Simulation summary

B19 MoPt, biaxial ε∥ = -2.4%, (010) plane by PBEsol => theoretical band gap Eg 0.00 eV